Calculated properties

V3SiN (space group Cmcm) was studied in r2SCAN, where its 3d-projected local density of states at the Fermi level per eV per vanadium atom equals 0.83, its 3p-projected local density of states at the Fermi level per eV per silicon atom equals 0.057 and its 2p-projected local density of states at the Fermi level per eV per nitrogen atom equals 0.088. IrMg5Y (space group Cmcm) was studied in r2SCAN, where its 4d-projected local density of states at the Fermi level per eV per yttrium atom equals 0.63 and its 5d-projected local density of states at the Fermi level per eV per iridium atom equals 0.29. Within r2SCAN, Na3Li4Sn2 (space group P-3m1) is found to have a 5s-projected local density of states at the Fermi level per eV per tin atom of 0.013 and a 5p-projected local density of states at the Fermi level per eV per tin atom of 1.08. Rh2YGe (space group I4/mmm) was studied in r2SCAN, where its 4d-projected local density of states at the Fermi level per eV per yttrium atom equals 0.21, its 4d-projected local density of states at the Fermi level per eV per rhodium atom equals 0.25, its 4s-projected local density of states at the Fermi level per eV per germanium atom equals 0.017 and its 4p-projected local density of states at the Fermi level per eV per germanium atom equals 0.24. Zn8Pd3Ba3 (space group Immm) was studied in r2SCAN, where its 5d-projected local density of states at the Fermi level per eV per barium atom equals 0.75, its 4d-projected local density of states at the Fermi level per eV per palladium atom equals 0.14 and its 3d-projected local density of states at the Fermi level per eV per zinc atom equals 0.007. Within r2SCAN, Mg4RuPtSi2 (space group P-6m2) is found to have a 4d-projected local density of states at the Fermi level per eV per ruthenium atom of 0.45, a 5d-projected local density of states at the Fermi level per eV per platinum atom of 0.088 and a 3p-projected local density of states at the Fermi level per eV per silicon atom of 0.26. Within r2SCAN, Ba3Ga2Al3 (space group P63/mmc) is found to have a 5d-projected local density of states at the Fermi level per eV per barium atom of 0.43, a 4s-projected local density of states at the Fermi level per eV per gallium atom of 0.022, a 4p-projected local density of states at the Fermi level per eV per gallium atom of 0.47 and a 3p-projected local density of states at the Fermi level per eV per aluminum atom of 0.30. Ga3Ni4Si (space group R3) was studied in r2SCAN, where its 3d-projected local density of states at the Fermi level per eV per nickel atom equals 0.28, its 4s-projected local density of states at the Fermi level per eV per gallium atom equals 0.040, its 4p-projected local density of states at the Fermi level per eV per gallium atom equals 0.14 and its 3p-projected local density of states at the Fermi level per eV per silicon atom equals 0.15. IrFe4 (space group I4/m) was studied in r2SCAN, where its 3d-projected local density of states at the Fermi level per eV per iron atom equals 0.37 and its 5d-projected local density of states at the Fermi level per eV per iridium atom equals 0.37. Within r2SCAN, Cu4Ca3Sb4 (space group P-3m1) is found to have a 3d-projected local density of states at the Fermi level per eV per calcium atom of 0.19, a 3d-projected local density of states at the Fermi level per eV per copper atom of 0.15, a 5s-projected local density of states at the Fermi level per eV per antimony atom of 0.012 and a 5p-projected local density of states at the Fermi level per eV per antimony atom of 0.47. MnAg2Cl6 (space group P2_1/c) was studied in r2SCAN+U, where its 4d-projected local density of states at the Fermi level per eV per silver atom equals 0.54, its 3d-projected local density of states at the Fermi level per eV per manganese atom equals 0.20 and its 3p-projected local density of states at the Fermi level per eV per chlorine atom equals 0.31. Within r2SCAN, Al4PdRh (space group C2/m) is found to have a 4d-projected local density of states at the Fermi level per eV per rhodium atom of 0.26, a 4d-projected local density of states at the Fermi level per eV per palladium atom of 0.089 and a 3p-projected local density of states at the Fermi level per eV per aluminum atom of 0.12.